First-principles data

DFT-LDA run on Se in Pm-3m, #221 finished: density of states within about 0.2 eV of the Fermi level = 0.475 states/eV per atom, mean Fermi velocity = 16.38 10⁵ m/s
DFT-LDA run on SnHg4SeTe4 in R3m, #160 finished: density of states within about 0.2 eV of the Fermi level = 0.387 states/eV per atom